DFT results

Task: estimate the scalar-relativistic r²SCAN result for a single gas-phase pair of neutral Be and Kr atoms (lowest-energy state found, with respect to the isolated atoms) (remark: not checked against measurements).
Answer: interaction energy (1.4 Å apart) 9.109 eV, interaction energy (1.5 Å apart) 6.439 eV, interaction energy (1.6 Å apart) 4.663 eV, interaction energy (1.8 Å apart) 2.645 eV, interaction energy (2 Å apart) 1.631 eV and interaction energy (2.2 Å apart) 1.047 eV

Q: What does r²SCAN with half a core hole give for the mean spectrum of 8 random O atoms in InGaZnO4 quenched into the amorphous state at 270 K ps⁻¹ (quenched sample no. 1, free of defects, convolved with a 1 eV broadening function, energies calibrated on the observed peak of ZnO) (remark: not checked against measurements; a learned potential made the glass)?
A: The peak cross-section of the O K-edge absorption (the only peak) is 1.05 Mb.

Task: estimate the r²SCAN result for a Ga atom (bonded to 5 O; 3.88 Å from the defect) at interstitial H (charge -1; as H on metal; nearest metals In at 1.7 Å, In at 2.4 Å, In at 3.1 Å, Zn at 3.3 Å and Zn at 3.6 Å) in amorphous indium gallium zinc oxide with an atomic ratio of In:Ga:Zn = 4:2:3 (remark: not checked against measurements; a learned potential made the glass; usually not the lowest form at this charge; without the cell's charged background, about 0.2 eV higher per unit of positive charge; with the core hole its sign may differ).
Answer: initial-state Ga 1s binding-energy shift (relative to its element's mean in the defect-free film) -0.22 eV and initial-state Ga 1s binding-energy shift (relative to the same atom without the defect) -0.28 eV

Q: What does transition-state theory on ωB97M-V//r²SCAN+rVV10 give for the ligand transfer F* + SiHCl(CH3)2 → Cl* + SiHF(CH3)2, which hands Cl to a top Si atom (originally bonded to 3 O and 1 F) on amorphous SiO2 with 4.1 F/nm² (1.45 nm² supercell) (remark: r2SCAN+rVV10 missed its lab check on barriers; one patch of a glass that a learned potential made)?
A: The log10 of the rate of crossing the barrier in s⁻¹ (from the gas at 1 Torr, per free site, 150 °C) is -16.3, the log10 of the rate of crossing the barrier in s⁻¹ (from the gas at 1 Torr, per free site, 250 °C) is -13.1, the log10 of the rate of crossing the barrier in s⁻¹ (from the gas at 1 Torr, per free site, 350 °C) is -11.0, the log10 of the rate constant of crossing the barrier in s⁻¹ (from the adsorbed state, 150 °C) is -9.7, the log10 of the rate constant of crossing the barrier in s⁻¹ (from the adsorbed state, 250 °C) is -5.6 and the log10 of the rate constant of crossing the barrier in s⁻¹ (from the adsorbed state, 350 °C) is -2.8.

Task: estimate the r²SCAN+rVV10 result for the etch step (*Si)SiCl3 + Cl2(g) → *SiCl + SiCl4(g) (Cl2 breaking the last Si-Si back bond; once the site has reacted with 2 HCl) on Si(100)-(2×1):H with one H on each dimer atom (1.18 nm² supercell) (remark: not checked against measurements).
Answer: adsorption energy before reaction (negative if bound) -0.27 eV and reaction energy (from the separated reactants to the separated products, at the best site found) -3.40 eV

Task: estimate the transition-state theory on r²SCAN+rVV10 result for the reaction SiH2Cl2(g) → SiHCl2* + H* (dissociative adsorption; SiHCl2 goes to the Ge atom and H to the Si atom) at the two atoms of one dimer (bare Si and bare Ge) on Si0.75Ge0.25 (001) 2x1, clean, fully strained to Si, in-plane strain −1.0% (2.36 nm² supercell) (remark: this method missed its lab check on barriers; one random arrangement of the alloy).
Answer: log10 of the rate of crossing the barrier in s⁻¹ (from the gas at 1 Torr, per free site, 400 °C) 1.4, log10 of the rate of crossing the barrier in s⁻¹ (from the gas at 1 Torr, per free site, 600 °C) 1.4, log10 of the rate of crossing the barrier in s⁻¹ (from the gas at 1 Torr, per free site, 800 °C) 1.5, log10 of the rate of crossing the barrier in s⁻¹ (from the gas at 1 Torr, per free site, 1000 °C) 1.6, log10 of the rate constant of crossing the barrier in s⁻¹ (from the adsorbed state, 400 °C) 9.0 and log10 of the rate constant of crossing the barrier in s⁻¹ (from the adsorbed state, 600 °C) 9.7

Q: What does harmonic transition-state theory on optB88-vdW//rev-vdW-DF2 give for the reaction Ni(CH2CHCH2)(Cp)* → Ni(CH2CHCH2)* + (Cp)* on Ni/Si-terminated NiSi(111) precovered with 13.0 Si per nm² (1.16 nm² cell) (remark: the same calculation in rev-vdW-DF2 missed its lab check on clean surfaces' barriers; DFT didn't follow the whole path)?
A: The log10 of the forward rate constant in s⁻¹ (200 °C) is 6.3, the log10 of the forward rate constant in s⁻¹ (300 °C) is 7.6, the log10 of the forward rate constant in s⁻¹ (400 °C) is 8.5, the log10 of the backward rate constant in s⁻¹ (300 °C, per site at unit coverages) is -9.6 and the log10 of the reaction probability per collision from the gas (300 °C) is -4.2.

Task: estimate the B2GP-PLYP-D3(BJ)//ωB97X-D3(BJ) result for the gas-phase dissociative ionization e⁻ + Cu(NEtMe) → Cu⁺ + NEtMe + 2 e⁻ (remark: not checked against measurements).
Answer: thermochemical threshold energy at 0 K 9.79 eV

Task: estimate the RPBE//rev-vdW-DF2 result for the reaction Ru(CH2CHCH2)2(cod)* → Ru(cyclo[CCH2CH2CHCHCH2CH2CH])(CH2CHCH2)2* + H* on Ru(0001) (cod: 1,5-cyclooctadiene) (remark: it probably has a faster way to split; the reactant is unbound in this method, so this means little).
Answer: activation barrier from the adsorbed reactant 1.20 eV

Q: What does RPBE give for the twin boundary on (32-51) in hcp Hf (remark: the same calculation in r2SCAN missed its lab check)?
A: The grain boundary energy is 0.817 J/m².

Task: estimate the HSE06 result for O vacancy with 2 added H atoms near the amorphous SiO2/amorphous InGaZnO4 interface (depth in a-SiO2 = 0.3 Å, relative to interface 1) (remark: one site in one model; a metastable level; this method missed its lab check).
Answer: transition level above valence band of amorphous InGaZnO4 (+1/0) 0.88 eV

Task: estimate the HSE06 + transition-state theory with r²SCAN prefactors result for H_i in a-Ga-Zn-O (Ga:Zn = 5:1) (simulation cell of 174 atoms, sample ID 8) (remark: a learned potential made the glass; the activation energy is too high, to judge by measurements).
Answer: activation energy of the defect's diffusivity (charge +1, 100 to 400 °C) 1.33 eV and log10 of the diffusivity's Arrhenius prefactor in cm²/s (charge +1, 100 to 400 °C) -0.7

Q: What does harmonic transition-state theory on r²SCAN+rVV10//rev-vdW-DF2 give for the H-transfer step from adsorbed CH3N(C)CH3 to the Co(0001) surface, CH3N(C)CH3* → CH3N(C)CH2* + H* (remark: the same calculation in rev-vdW-DF2 missed its lab check on barriers)?
A: The log10 of the forward rate constant in s⁻¹ (200 °C) is -0.4, the log10 of the forward rate constant in s⁻¹ (300 °C) is 1.7, the log10 of the forward rate constant in s⁻¹ (400 °C) is 3.2 and the log10 of the backward rate constant in s⁻¹ (300 °C, per site at unit coverages) is 6.8.

Task: estimate the transition-state theory on optB88-vdW//r²SCAN+rVV10 (no better than guessing on published processes) result for the initial uptake of bis(cyclopentadienyl)ruthenium with no inhibitor on adsorbate-free NiAl(110) paired with non-crystalline SiO2 bearing 4.1 OH per square nanometre (at 10 Pa precursor) (remark: r2SCAN+rVV10 missed its lab check on sticking probabilities; first steps on ideal surfaces, not a film's selectivity; one patch of a glass that a learned potential made; the slab has a lower form; this approach missed its lab check on selectivity; uptake on NiAl(110) may be too high).
Answer: log10 of the uptake rate on NiAl(110) over that on SiO2 (150 °C) 7.9, log10 of the uptake rate on NiAl(110) over that on SiO2 (250 °C) 5.6 and log10 of the uptake rate on NiAl(110) over that on SiO2 (350 °C) 4.1

Q: What does r²SCAN give for a Ni_Nb center in Al3Nb [I4/mmm, No. 139] (Al3Ti-type structure)?
A: The relaxation volume (256-site supercell) is -5.8 Å³, the distance from the defect atom to the nearest Al atom is 2.62 Å and the Bader charge of the Ni defect atom is -1.06 e.

Task: estimate the CCSD(T)//ωB97X-D3(BJ) result for the gas-phase ion-pair formation e⁻ + TaOCl → TaO⁺ + Cl⁻ + e⁻ (remark: not checked against measurements; a ground state's spin is unsure; lacks the spin-orbit correction).
Answer: thermochemical threshold energy at 0 K 8.78 eV

Task: estimate the ωB97M-V/SMD//B3LYP-D4 with no outer waters result for aqueous C10H18N2O8²⁺ (singlet, protonated at amine N ×2 and carboxyl O ×4; ligand, in any protonation state: ethylenediaminetetraacetate).
Answer: HOMO energy -11.295 eV, LUMO energy (may be a diffuse state) 0.673 eV, continuum solvation energy -843.2 kJ/mol and dipole moment (about the center of mass) 4.21 D

Task: estimate the r²SCAN + Boltzmann transport result for L10 PtZn [P4/mmm] (remark: this method missed its lab check).
Answer: phonon-limited resistivity at 295 K (along a) 3.60 μΩ cm, phonon-limited resistivity at 295 K (along c) 2.43 μΩ cm and phonon-limited resistivity at 295 K (averaged over directions) 3.10 μΩ cm

Q: What does ωB97M-V//ωB97X-D3(BJ) give for the dissociation of ReO2Br⁻ into ReOBr and O⁻ in the gas phase (remark: not checked against measurements)?
A: The dissociation energy at 0 K is 7.73 eV.

Q: What does r²SCAN give for a Li_Hf center in baddeleyite-type HfO2 (q = -1) (remark: such values missed their lab check)?
A: The initial-state O 1s binding-energy shift from the perfect crystal (one atom 2.6 Å from the defect's centre) is -0.77 eV, the initial-state O 1s binding-energy shift from the perfect crystal (one atom 3.5 Å from the defect's centre, the lower in value of 2 sorts there) is -0.21 eV, the initial-state O 1s binding-energy shift from the perfect crystal (one atom 3.5 Å from the defect's centre, the higher in value of 2 sorts there) is -0.14 eV and the initial-state O 1s binding-energy shift from the perfect crystal (mean over 2 atoms 3.6 Å from the defect's centre) is -0.29 eV.

Task: estimate the r²SCAN + transition-state theory result for H_i in a-In-Ga-O (In:Ga = 1:5) (simulation cell of 180 atoms, sample ID 8) (remark: a learned potential made the glass; the activation energy is too high, to judge by measurements).
Answer: activation energy of the defect's diffusivity (charge +1, 100 to 400 °C) 1.31 eV and log10 of the diffusivity's Arrhenius prefactor in cm²/s (charge +1, 100 to 400 °C) -1.0

Task: estimate the scalar-relativistic r²SCAN result for a single gas-phase pair of neutral Na and Ge atoms (lowest state identified, spin-unrestricted SCF).
Answer: net number of unpaired spins (1.6 Å apart) 3, net number of unpaired spins (1.8 Å apart) 3, net number of unpaired spins (2 Å apart) 3, net number of unpaired spins (2.2 Å apart) 3 and net number of unpaired spins (2.4 Å apart) 3

Q: What does RPBE give for 5-atom nickel cluster on the (111) surface of copper (adsorbed without reacting with the surface) (remark: the same calculation in r2SCAN+rVV10 missed its lab check)?
A: The energy of the heaped or upright form less the flat-lying form is 0.15 eV.

Task: estimate the r²SCAN result for O vacancy in the vicinity of the a-InGaZn4O7/a-Al2O3 interface (z = 4.1 Å into a-Al2O3 (z = 0 at interface 1), bonding neighbors: 3 Al, EF = 0 at the a-InGaZn4O7 VBM, O2 molecules as chemical potential reference) (remark: one site in one model; the defect moves or rebonds away from this site; not converged with the cell's size; a lower structure may be missing; not checked against measurements).
Answer: formation energy (charge +2) 0.06 eV